NaAgIn2Te4 in I-42m was studied in DFT-LDA (remark: doubtful: the gap is so narrow that the bands may be inverted), where its harmonic average of the effective mass of holes over crystal directions equals 0.136 m_0.
Within DFT (PBEsol), the (100) surface of orthorhombic Nb2TiVO8 in Imm2 (thickness t = 10.0 Å) (remark: doubtful: a label or description may not fit the structure that was computed) is found to have a vacuum work function of 4.73 eV.
Within r²SCAN+rVV10, neutral interstitial C in tetragonal MnCo5Al4 in P4/mmm (40-atom supercell) (remark: doubtful) is found to have a DOS near E_F (about ±0.4 eV) of 0.325 states/eV per atom, a DOS spin polarization near E_F of 32.40 %, a net spin magnetisation per cell of 20.13 μ_B and a highest spin moment of any atom of 3.458 μ_B.
Neutral antisite Al on the P sublattice in orthorhombic Ga2AlN2P in Imm2 (vs. pure elements, 30 atoms/cell) was studied in DFT (PBEsol), where its E_f equals 2.70 eV.
Within DFT (PBEsol), HfTi2SiC4 in P3m1 is found to have a lowest zone-center optical phonon frequency (negative if imaginary) of 73.58 cm⁻¹.
orthorhombic HfIrRhNi in Pmmm was studied in rMS-RPBEl, where its DOS near E_F (about ±0.4 eV) equals 0.791 states/eV per atom.
The (10-10) surface of hexagonal Y3PtAl3Ge2 in P-62m (thickness t = 18.0 Å) was studied in DFT-LDA, where its vacuum work function equals 2.74 eV.
Within DFT-LDA, neutral interstitial O in tetragonal Nb4NiP in P4/mcc (vs. pure elements, 24 atoms/cell) (remark: doubtful: it includes the strain energy of another functional's geometry) is found to have an E_f of -3.23 eV.
Within DFT (PBEsol), a Se dopant on a P site in tetragonal magnesium germanium phosphide in P-4m2 (1 in every 16 substituted) is found to have a computed energy separation between the highest filled and lowest empty states of 0.000 eV.
Within DFT (PBEsol), the (11-20) surface of trigonal RbNiInCl6 in P312 (thickness t = 9.5 Å) is found to have a net spin moment of 0.22 μ_B/atom.
cubic Ca2AgIn in Fm-3m was studied in r2SCAN meta-GGA, where its K_0 equals 40 GPa.
Within r2SCAN meta-GGA, the (11-20) surface of rhombohedral Hf2CSn in R3m (thickness t = 4.9 Å) is found to have a surface formation energy of 2.14 J/m2.